Computed values

HISS + transition-state theory with r2SCAN prefactors run on O vacancy in a-InGaZnO4 (quench rate 3 K/ps), realization no. 2 of the 168-atom cell (remark: a learned potential made the glass; not checked against measurements; corrected for the glass's own relaxation) finished: log10 of the defect's diffusivity in cm²/s (charge +2, at 100 °C) = -23.8
HISS + transition-state theory with r2SCAN prefactors run on H_i defect in amorphous In-Ga-Zn oxide, cation ratio In:Ga:Zn = 2:1:1, realization no. 3 of the 171-atom cell (remark: a learned potential made the glass; the activation energy is too high, to judge by measurements) finished: log10 of the defect's diffusivity in cm²/s (charge +1, at 100 °C) = -20.4, log10 of the defect's diffusivity in cm²/s (charge +1, at 200 °C) = -16.0, log10 of the defect's diffusivity in cm²/s (charge +1, at 300 °C) = -13.1, log10 of the defect's diffusivity in cm²/s (charge +1, at 400 °C) = -11.2